Calculated properties

MoFeCoPb (F4̄3m, #216) was studied in GGA-PBEsol, where its Debye temperature from elastic wave velocities equals 275.2 K.

Within GFN1-xTB (tight binding), TiSi₃C₄ (P3m1, #156) is found to have a Debye temperature from elastic wave velocities of 777.9 K.

BeCuGaSe₃ (Cm, #8) was studied in GGA-PBEsol, where its Debye temperature from elastic wave velocities equals 320.6 K.

Within GGA-PBEsol, Cu₂InBTe₄ (I4̄, #82) is found to have a Debye temperature from elastic wave velocities of 237.9 K.

CuGeBiTe (R3m, #160) was studied in LDA, where its Debye temperature from elastic wave velocities equals 188.3 K.

Within N12, AgCu (P4/mmm, #123) is found to have a Debye temperature from elastic wave velocities of 268.1 K.

TiRhAg (C2/c, #15) was studied in HSE, where its Debye temperature from elastic wave velocities equals 272.8 K.

Within GGA-PBEsol, MoNAs (C2/m, #12) is found to have a Debye temperature from elastic wave velocities of 404.4 K.

Within GGA-PBEsol, Li2BeSnTe4 (I-4) is found to have a Debye temperature from elastic wave velocities of 179.0 K.

VWTi₂Si₄ (Pmm2, #25) was studied in GGA-PBEsol, where its Debye temperature from elastic wave velocities equals 390.7 K.

Within GGA-PBEsol, Ta₃PtB₄ (Pmmm, #47) is found to have a Debye temperature from elastic wave velocities of 484.2 K.

Within HSE, TaCu₂ (P6/mmm, #191) is found to have a Debye temperature from elastic wave velocities of 364.8 K.

Ti₄Pt₃Cu (Pmmm, #47) was studied in GGA-PBEsol, where its Debye temperature from elastic wave velocities equals 332.9 K.

TiNiGe (P6̄m2, #187) was studied in GGA-PBEsol, where its Debye temperature from elastic wave velocities equals 473.5 K.

Li₂CaOTe (P4/mmm, #123) was studied in GGA-PBEsol, where its Debye temperature from elastic wave velocities equals 411.1 K.

PbLa₂SnO₆ (R3, #146) was studied in GGA-PBEsol, where its Debye temperature from elastic wave velocities equals 289.1 K.

Within GGA-PBEsol, LiMgSb (P6₃mc, #186) is found to have a Debye temperature from elastic wave velocities of 250.8 K.

Within HSE, CdZrNi₂ (P4/mmm, #123) is found to have a Debye temperature from elastic wave velocities of 293.9 K.

Within SOGGA11, ordered Mg₀.₅Hg₀.₅S (Pmc2₁, #26) is found to have a Debye temperature from elastic wave velocities of 214.1 K.

Within GGA-PBEsol, ordered MgS₀.₂₅Te₀.₇₅ (Pmn2₁, #31) is found to have a Debye temperature from elastic wave velocities of 201.9 K.

ordered AlP₀.₂₅As₀.₇₅ (Pmm2, #25) was studied in PET-OMat-S (machine-learned potential), where its Debye temperature from elastic wave velocities equals 410.9 K.

Within GGA-PBEsol, ordered Sc₀.₂₅In₀.₂₅Al₀.₅N (C2/m, #12) is found to have a Debye temperature from elastic wave velocities of 780.4 K.

Within LDA, AgHg₂InTe₂Se₂ (Fmm2, #42) is found to have a Debye temperature from elastic wave velocities of 154.5 K.

Al₃As₂Sb (Imm2, #44) was studied in PET-MAD-S 1.6 (machine-learned potential), where its Debye temperature from elastic wave velocities equals 338.8 K.